DFT results

## TiTl2Cl2Br4 in C2/m
DFT-HSE06 results
mean electron effective mass: 1.77 electron masses

## Sc6SeS5 in C2/m, (010) surface, 5.5 Å film
DFT-r2SCAN results
mean distance to the nearest neighbour: 2.521 Å
distance between the film's outermost nuclei: 3.788 Å
shortest distance between two atoms: 2.414 Å

## Rh2O3(II), (100) facet, thickness t = 7.2 Å
DFT-HSE06 results
mean distance to the nearest neighbour: 1.972 Å
distance between the film's outermost nuclei: 5.717 Å
shortest distance between two atoms: 1.955 Å

## SnZn2Zr5 in Fmmm
WC results
density of states within about 0.4 eV of the Fermi level: 1.337 states/eV per atom

## SnRh2Mg4Ge in P-6m2
DFT-r2SCAN results
formation energy: -0.5 eV per atom

## NbHf2B6 in P6/mmm
DFT-r2SCAN results
formation energy: -1.0 eV per atom

## fergusonite NbLuO4 in C2/c, vanadium substituting for Nb, 1/4 substitution
DFT-r2SCAN results
lattice constant a: 7.148 Å
lattice constant b: 10.86 Å
lattice constant c: 5.073 Å
mean distance from the doped site to its 4 nearest neighbours: 1.736 Å
change in volume per atom: -0.674 %

## Nb2VSi2 in P4/mbm, neutral C interstitial, 30-atom cell
HSE12s results
density of states within about 0.4 eV of the Fermi level: 0.464 states/eV per atom